SnPdAu2 (P4/mmm), gold-197 Mössbauer spectra / r2SCAN / quadrupole splitting (Au): -1.29 mm/s / field gradient Vzz (Au): -12.2 ×10²¹ V/m² / field gradient's asymmetry (Au): 0.01